First-principles data

clean m-HfO2(-111), In atom (bonded to 3 C, and to O of the surface) of intact adsorbed InMe3, coverage 0.76 per nm² by r2SCAN ΔSCF on r2SCAN+rVV10 geometries (remark: its lab check passed, but had no case like this; its calibration, in a metal, may not carry over) → BE(In 3d5/2) relative to E_vac of the surface prior to adsorption (single-line experimental calibration) 449.10 eV
Al3Nb (niobium trialuminide) in No. 139, Nb on the Al site (Nb_Al), site of multiplicity 4 and symmetry -4m2, D022 structure by RPBE + dilute-defect thermodynamics (remark: not checked against measurements) → E_f^eff (300 °C, stoichiometric) 2.16 eV, effective formation energy at 300 °C with 0.2 at.% excess Al 4.32 eV, effective formation energy at 300 °C with 0.2 at.% excess Nb 0.54 eV
hydroxylated α-Al2O3(0001), with 15.3 bridging OH per nm², C atom (in C6H16HfN2; bonded to 2 H, N and C; C-N 1.45 Å, C-C 1.53 Å) of the adsorbed product of the step O-H* + O-Hf(NEtMe)3* → (O)2Hf(NEtMe)2* + HNEtMe (earlier: Hf(NEtMe)4 binds at O-H and loses NEtMe as HNEtMe), coverage 0.73 per nm² by PBEsol ΔSCF on r2SCAN+rVV10 geometries (remark: its lab check passed, but had no case like this; the product may have lower forms) → BE(C 1s) relative to E_vac of the surface prior to adsorption (single-line experimental calibration) 289.98 eV
the product complex of the gas-phase protolysis Al(CH3)2Cl + HI → Al(CH3)2I + HCl, singlet by ωB97X-D3(BJ) → distance between the H and Cl atoms that become bonded in the reaction 1.29 angstrom, H-Cl Mayer bond order (bond formed by the reaction) 0.92
InGaZnO4 (amorphous, low density, 4.75 g/cm³), In atom (bonded to 4 O; to 5 O without the defect; 2.37 Å from the defect) at an O vacancy holding one H (charge +1; as H on metal; the missing O was bonded to 2 In and 1 Ga; nearest metals Ga at 1.7 Å, In at 2.0 Å, In at 2.4 Å, Ga at 3.3 Å and Zn at 3.8 Å) by LAK on r2SCAN geometries (remark: such values missed their lab check, which had only other elements; a learned potential made the glass) → ¹¹⁵In NMR quadrupolar coupling parameter C_Q -407 MHz
diamond cubic Si in Fd-3m, vacancy of Si next to interstitial F, charge -1, spin 1, about C3v symmetry, nucleus: Si with 4 Si at 2.36 to 2.37 Å, 3.91 Å from the atom with the most spin, mean of 6 alike by PBEsol on HSE06 geometries → spin density integrated over the atom's Voronoi cell 0.024 electrons
the gas-phase dissociative electron attachment e⁻ + MoCl3(OEt) → MoCl3⁻ + OEt by ωB97M-V//ωB97X-D3(BJ) (remark: not checked against measurements; a structure keeps a stray imaginary mode) → 0 K thermochemical threshold energy 0.68 eV
the reactant complex of the gas-phase ligand exchange Ga(CH3)3 + Al(CH3)2Cl → Ga(CH3)2Cl + Al(CH3)3, singlet by r2SCAN-D4//ωB97X-D3(BJ) (remark: not checked against measurements) → ΔH_298 with respect to the isolated reactants -71.2 kJ mol⁻¹
elementary step CHCHO* + * → C2H2* + O* on Ru(10-11) by r2SCAN+rVV10//rev-vdW-DF2 (remark: the same calculation in rev-vdW-DF2 missed its lab check) → activation barrier relative to the adsorbed reactant 0.62 eV
clean Mo(110), reaction C4H10N* → C4H9* + HN* at a full inhibitor layer of butylamine (bound by BuNH2 → C4H10N* + ½ H2; 5.9 per nm²), 1.54 nm² cell by transition-state theory on r2SCAN+rVV10 (remark: this method missed its lab check on layers' densities and losses; the products may lie far above their lowest places; with estimated vibrations) → base-10 logarithm of the reverse rate coefficient in s⁻¹ at 250 °C -2.6
a-SiO2 with an OH site density of 4.1 sites/nm², reaction O-H* + HfCp(NMe2)3 → O-Hf(C5H5)(NMe2)2* + HNMe2 (HfCp(NMe2)3 = (cyclopentadienyl)tris(dimethylamido)hafnium) at a full inhibitor layer of butylphosphonic acid (bound by BuPO3H2 + OH* → PC4H10O3* + H2O; 3.4 per nm²), less one molecule per cell,, 1.45 nm² cell, gas at 10 Pa by transition-state theory on HSE06-D3(BJ)//r2SCAN+rVV10 (remark: not checked against measurements; a spectator ligand has slipped on or left its metal; one patch of a glass that a learned potential made; the slab has a lower form; with estimated vibrations) → log10(net TOF / s⁻¹) at 150 °C, without competing reactions -9.1, log10(net TOF / s⁻¹) at 250 °C, without competing reactions -8.3, log10(net TOF / s⁻¹) at 350 °C, without competing reactions -7.8
(111)-oriented CoSi2 with a bare surface ending in the atomic planes Si, Co, Si, O atom (bonded to C, and to Si of the surface) of intact adsorbed EtCOOH, coverage 0.91 per nm² by r2SCAN on r2SCAN+rVV10 geometries (remark: at best metastable, as a reacted form is lower) → Q_Bader of O (ground state) -1.36 e, Bader charge on core-ionised O, counting the hole's positive charge -0.83 e, adsorbate's uptake of Bader electrons in response to core ionisation (overstates the charge transfer) 0.59
bare β-Si3N4(10-10), recoil ejection of N from the surface, kick along the outward normal to the N atom, which has 2 N-Si bonds to the surface and is outermost, 1.32 nm² cell at 0 K, one trajectory after a recoil of 10.2 eV by r2SCAN molecular dynamics → pull-back force on N at 60.62 fs 0.26 eV/Å
surface obtained by adding 9.1 Br atoms per nm² to bare Cu(111), recoil ejection of Br from the surface, kick along the outward normal to the Br atom, which has 1 Br-Cu bond to the surface and is outermost, 0.66 nm² cell at 0 K, one trajectory after a recoil of 2.922 eV by r2SCAN molecular dynamics → pull-back force on Br at 22.33 fs 1.48 eV/Å, pull-back force on Br at 42.46 fs 1.31 eV/Å, pull-back force on Br at 71.3 fs 1.00 eV/Å, pull-back force on Br at 106.13 fs 0.64 eV/Å, pull-back force on Br at 147.98 fs 0.35 eV/Å
HCl on the hydroxylated (-111) facet of monoclinic-phase ZrO2 bearing 4.5 bridging OH nm⁻², coverage 0.75 per nm², reacted: split into Cl (on Zr) and H (on O), 1 Cl-H bond opened by ωB97M-V//r2SCAN+rVV10 (remark: not checked against measurements) → adsorption energy of the reacted state relative to the gas-phase molecule (negative if exothermic) -1.81 eV
F-covered Ag(111) (3.5 F atoms per nm² on the terrace), etch step *AgF + *F → AgF2(g) (the Ag is an adatom, and takes F from the terrace), 1.15 nm² cell by r2SCAN+rVV10 → ZPE correction to E_a -0.01 eV